AgZn2 (space group P63/mmc), Ga substituting for Zn (6-fold site), 12.5% Ga by DFT-r2SCAN (remark: doubtful: the k-mesh, or the interpolation on it, may be too coarse) => density of electronic states g(E) within roughly 0.4 eV on either side of the Fermi level 0.178 states/eV per atom